DFT results

- aqueous conversion of [In(C10H8N2)(H2O)4]³⁺ (octahedral, singlet, ligand bound by 2 ring N) to [In(C10H8N2)(H2O)5]³⁺ (capped trigonal prismatic, singlet, ligand bound by 2 ring N), balanced by liquid water; ligand, in any protonation state: 2,2′-bipyridine: PBE0-D3(BJ)/SMD//B3LYP-D4 with no outer waters (remark: not checked against measurements) standard Gibbs energy difference (products − reactants) at 25 °C 21.0 kJ mol⁻¹
- aqueous conversion of [Hf(C2H5O7P2)(OH)(H2O)3] (pentagonal bipyramidal, singlet, ligand bound by 3 phosphoryl O, protonated at alcohol O and phosphoryl O) to [Hf(C2H6O7P2)(OH)2(H2O)] (octahedral, singlet, ligand bound by 1 alcohol OH and 2 phosphoryl O, protonated at coordinated alcohol O and phosphoryl O ×2), balanced by liquid water; ligand, in any protonation state: 1-hydroxyethane-1,1-diphosphonate: ωB97M-V/SMD//B3LYP-D4 with no outer waters (remark: not checked against measurements) standard Gibbs energy difference (products − reactants) at 25 °C 3.4 kJ mol⁻¹
- aqueous conversion of [Ce(C4H4O6)(H2O)6]⁺ (dodecahedral, doublet, ligand bound by 2 carboxyl O, protonated at alcohol O ×2) to [Ce(C4H4O6)(H2O)5]⁺ (dodecahedral, doublet, ligand bound by 1 alcohol OH and 2 carboxyl O, protonated at alcohol O and coordinated alcohol O), balanced by liquid water; ligand, in any protonation state: L-tartrate: ωB97M-V/SMD//B3LYP-D4 with no outer waters (remark: not checked against measurements) standard Gibbs energy difference (products − reactants) at 25 °C 1.2 kJ mol⁻¹
- the aqueous conversion of [La(NH2OH)(H2O)7]³⁺ (dodecahedral, singlet, ligand bound by 1 O on N, protonated at amine N) to [La(NH2OH)(H2O)7]³⁺ (square antiprismatic, singlet, ligand bound by 1 amine N, protonated at O on N), ligand, in any protonation state: hydroxylamine: r2SCAN-D4/SMD//B3LYP-D4 with no outer waters (remark: not checked against measurements) standard Gibbs energy difference (products − reactants) at 25 °C 13.9 kJ mol⁻¹
- the aqueous conversion of [Sb(OH)3] (trigonal pyramidal, singlet) to [Sb(OH)3(H2O)] (seesaw, singlet), balanced by liquid water: ωB97M-V/SMD//B3LYP-D4 with 12 explicit outer waters and a learned potential's vibrations (remark: not checked against measurements; unsure by about 10 kJ/mol) standard Gibbs energy difference (products − reactants) at 25 °C 4.0 kJ mol⁻¹
- aqueous conversion of [RuO2F2(H2O)] (trigonal bipyramidal, triplet) to [RuOF2(OH)2(H2O)] (octahedral, singlet), balanced with H2O(l): ωB97M-V/SMD//B3LYP-D4 with no outer waters (remark: not checked against measurements) standard Gibbs energy difference (products − reactants) at 25 °C 20.1 kJ mol⁻¹
- aqueous conversion of [CaF(OH)(H2O)6] (distorted square antiprismatic, singlet) to [CaF(OH)(H2O)5] (capped trigonal prismatic, singlet), balanced with H2O(l): ωB97M-V/SMD//B3LYP-D4 with no outer waters (remark: not checked against measurements) standard Gibbs energy difference (products − reactants) at 25 °C -9.1 kJ mol⁻¹
- aqueous conversion of [Co(C6H5O2)(H2O)4]⁺ (octahedral, quartet, ligand bound by 1 phenolic O and 1 phenolic OH, protonated at coordinated phenolic O) to [Co(C6H5O2)(H2O)5]⁺ (octahedral, quartet, ligand bound by 1 phenolic O, protonated at phenolic O), balanced by liquid water; ligand, in any protonation state: catecholate: PBE0-D3(BJ)/SMD//B3LYP-D4 with no outer waters (remark: not checked against measurements) standard Gibbs energy difference (products − reactants) at 25 °C 3.8 kJ mol⁻¹